Simulation summary

Compound  System  Method  Remark  Core-level W 4f7/2 binding-energy shift (relative to W bonded to 6 F in gaseous WF6, after adding the adsorbate-free surface's work function) [eV]  Initial-state part of the W 4f7/2 shift (relative to W bonded to 6 F in gaseous WF6, after adding the adsorbate-free surface's work function) [eV]  Final-state (screening) part of the W 4f7/2 shift (relative to W bonded to 6 F in gaseous WF6, after adding the adsorbate-free surface's work function) [eV]
pristine TiN(100)  W atom (bonded to 5 Cl, and to N of the surface) of intact adsorbed WCl5, adsorbed at a surface density of 0.86 × 10¹⁴ per cm²  r²SCAN ΔSCF on r²SCAN+rVV10 geometries  not checked against measurements; about the mean of a spin-split line; less sure for a transition metal in a compound  -10.98  -6.54  -4.44